Simulation summary

compound  space group  case  theory  result
MgZnO$_{2}$  P4/mmm  +3% biaxial strain parallel to (001), zero out-of-plane strain  DFT-PBE  ε$_{s}$ 29.3
CdZnTe$_{2}$  P$\bar{4}$m2  +2.4% biaxial strain parallel to (110), zero out-of-plane strain  PBE0@PBE  theoretical VBM–CBM gap 2.14 eV